Simulation summary

GGA-PBEsol predicts that rhombohedral Cd3Zn2Se2Te3 [R3m, no. 160] (+0.75% (0001) biaxial strain) has a softest optical mode frequency at q = 0 (negative if unstable) of 23.83 cm⁻¹.

GGA-PBEsol gives tetragonal Al2SnSe [I-42d, no. 122] (+3% (110) biaxial strain) a softest optical mode frequency at q = 0 (negative if unstable) of 64.62 cm⁻¹.

r2SCAN+D3(BJ) gives Zr3S2Se4 [R3] (at 1 GPa) a softest optical mode frequency at q = 0 (negative if unstable) of 67.75 cm⁻¹.

GGA-PBEsol gives AlB2-type HfB2 [P6/mmm, no. 191] (+0.75% (10-10) biaxial strain) a softest optical mode frequency at q = 0 (negative if unstable) of 438.3 cm⁻¹.

GGA-PBEsol predicts that tetragonal Cd2SiTe4 [I-42m, no. 121] (at the lattice parameters of Mg2SiTe4) has a softest optical mode frequency at q = 0 (negative if unstable) of 41.24 cm⁻¹, a mean electronic dielectric constant ε∞ of 8.732, a n∞ (orientational average) of 2.955 and a birefringence n∥ − n⊥ relative to the optic axis of -0.092.

r²SCAN predicts that rhombohedral In5As4Sb [R3m, no. 160] (at the lattice parameters of In5P4Sb) has a softest optical mode frequency at q = 0 (negative if unstable) of 24.25 cm⁻¹.

PET-OMat-S (machine-learned potential) predicts that tetragonal Hf2NbBi [P4/mmm, no. 123] (at the lattice parameters of Hf2NbSb) has a softest optical mode frequency at q = 0 (negative if unstable) of 96.98 cm⁻¹.

HSE06+D3(BJ) gives trigonal NbSnS2Se2 [P-3m1, no. 164] (+1.2% (0001) biaxial strain) a softest optical mode frequency at q = 0 (negative if unstable) of 38.49 cm⁻¹.

PET-OMat-S+D3(BJ) (machine-learned potential) gives Sr5Se4Te [Immm] (on the lattice of Ba5Se4Te) a softest optical mode frequency at q = 0 (negative if unstable) of 43.25 cm⁻¹.

DFT-LDA gives YCuOTe [P4/nmm] a softest optical mode frequency at q = 0 (negative if unstable) of 59.79 cm⁻¹.

SG4 predicts that trigonal KYTe2 [P-3m1, no. 164] has a softest optical mode frequency at q = 0 (negative if unstable) of 81.56 cm⁻¹, a mean electronic dielectric constant ε∞ of 6.923 and a n∞ (orientational average) of 2.631.

PET-OMat-S (machine-learned potential) predicts that MoW3 [Immm] (+2% biaxial strain in the (010) plane, other dimensions held) has a softest optical mode frequency at q = 0 (negative if unstable) of 107.8 cm⁻¹.